DFT results

AlInO3 (space group R3c), neutral Al vacancy, 40-atom cell / PBE / theoretical widest gap in the density of states around EF 2.674 eV / theoretical occupied-unoccupied gap 0.000 eV